First-principles data

We ran PBE on Hf2GaSb3 (space group P-4m2) and found that its magnetic moment is 0.00 μB per atom.

We ran r2SCAN on B1 scandium mononitride and found that its magnetic moment is 0.00 μB per atom.

We ran rev-vdW-DF2 on TlBaOBr (space group Pmmn) and found that its formation energy is -1.68 eV per atom.

We ran r2SCAN, against HSE06's band edges on a Ge-for-Sb substitution in kyawthuite (bismuth antimonate) and found that its dopant's acceptor level above the valence-band top is 0.96 eV and its defect's deepest level, from the nearer band edge is 0.96 eV.

We ran r2SCAN on LuPtGa (space group Pnma) and found that its formation energy is -1.18 eV per atom.

We ran r2SCAN on CsSb2F7 (space group C2/c) and found that its magnetic moment is 0.00 μB per atom.

When the (100) surface of ZnGa8As9 (space group I-4m2) is calculated with r2SCAN, the surface energy is 0.73 J/m².

We ran r2SCAN on LaThPbSb (space group P4/nmm) and found that its volume is 34.6 Å³ per atom.